Calculated properties

| crystal | symmetry | method | energy of mixing ΔE_mix (reference states: CsRbNa2S2 and CsRbK2S2, both in space group P4mm) [meV/atom] |
|---|---|---|---|
| CsRbKNaS2 | Pmm2 | LDA | 26.16 |